Simulation summary

The band of the C-C stretch of CH3 bonded to C (the lower in wavenumber of 2 such; 2 modes per cell) at the reacting site after the step O-SiMe3* + [AlMe2(OiPr)]2 → O-Al2Me3(OiPr)2* + SiMe4 (earlier: SiMe3(NMe2) binds at O-H and loses NMe2 as HNMe2) on α-cristobalite SiO2(101) with 4.9 single silanols per nm² (1.6 nm² cell) was studied in rev-vdW-DF2 (remark: such values missed their lab check in r2SCAN+rVV10; the product may have lower forms), where its intensity-weighted ⟨ν̃_harm⟩ equals 828 1/cm.